Calculated properties

Si: the Si(001) surface with 4 O and 1 H added, structure b82c1b / DFT-r2SCAN / energy from the start: -7.63 eV